Simulation summary

Calculations on S substituting for O (site 1 of 4) in CsB2TaO6 (Pmn21) (1 in 24) with r2SCAN+D3(BJ)-ATM yield a substitution energy of 3.33 eV.
With HSE06, we obtain for the Ta₂CN (11-20) surface (P-6m2, hexagonal) (5.9 Å film) a computed band gap of 0.00 eV.
With r2SCAN+rVV10, we obtain for a Pt_Ta center in M-type LuTaO₄ (1 in 4) a net spin moment of the cell of 1 μB and a largest spin moment on one atom of 0.398 μB.
With PBEsol, we obtain for the (010) surface of WMoIrAg (Pmm2) (15.7 Å film) a surface energy of 2.33 J/m2.